HSE03 gives TaW6 in #139 a DOS within ~0.2 eV of E_F of 0.309 states/eV per atom.
r2SCAN-L predicts that the TaSnSe2(11-20) surface in #187 (10.2 Å thick) (remark: doubtful) has a DOS within ~0.2 eV of E_F of 0.421 states/eV per atom.
DFT-PBEsol predicts that ordered Sr0.5Ca0.5Ga in #38 has a DOS within ~0.2 eV of E_F of 0.548 states/eV per atom and a Fermi velocity averaged over the Fermi surface of 4.737 10⁵ m/s.
DFT-HSE06 gives the W2IrPt(110) surface in #123 (7.7 Å thick) a DOS within ~0.2 eV of E_F of 0.467 states/eV per atom.
DFT-PBEsol predicts that the Fe2PtPdNi2(110) surface in #123 (7.4 Å thick) has a DOS within ~0.2 eV of E_F of 1.052 states/eV per atom, a spin polarization around the Fermi energy of -65.10 % and a maximum atom-resolved spin moment of 3.045 μ_B.
HISS+SOC predicts that the CaMgAu2(110) surface in #123 (12.1 Å thick) (remark: doubtful) has a DOS within ~0.2 eV of E_F of 0.450 states/eV per atom.
DFT-r2SCAN predicts that the Pd5Sn2(010) surface in #72 (12.5 Å thick) (remark: doubtful) has a DOS within ~0.2 eV of E_F of 0.447 states/eV per atom.
DFT-PBEsol predicts that the plutonium(III) oxybromide(100) surface in #129 (6.1 Å thick) (remark: doubtful) has a DOS within ~0.2 eV of E_F of 1.765 states/eV per atom and a spin polarization around the Fermi energy of 100 %.
r2SCAN+rVV10 predicts that Mo4Cr in #87 has a DOS within ~0.2 eV of E_F of 0.615 states/eV per atom.
DFT (LDA) gives NbPtCu in #187 a DOS within ~0.2 eV of E_F of 0.682 states/eV per atom and a Fermi velocity averaged over the Fermi surface of 4.970 10⁵ m/s.
DFT-HSE06 gives the Co2AlSi2(10-10) surface in #164 (10.1 Å thick) a DOS within ~0.2 eV of E_F of 0.341 states/eV per atom.
DFT-PBEsol predicts that the tellurium(001) surface in #221 (13.0 Å thick) has a DOS within ~0.2 eV of E_F of 0.531 states/eV per atom.
DFT-PBEsol predicts that the (110) surface of SrY4In5 in P4/mmm (8.0 Å film) has a DOS within ~0.2 eV of E_F of 0.939 states/eV per atom.
DFT-r2SCAN predicts that the (0001) surface of La2Pd6P in R-3m (11.3 Å film) has a DOS within ~0.2 eV of E_F of 0.344 states/eV per atom.
r2SCAN+D3(BJ) predicts that an isolated sheet of Ag2RhCl6 in #148 (2 monolayers) has a DOS within ~0.2 eV of E_F of 1.220 states/eV per atom.
r2SCAN+D3(BJ)-ATM+SOC gives the LaIrZn(11-20) surface in #187 (8.6 Å thick) a DOS within ~0.2 eV of E_F of 0.479 states/eV per atom.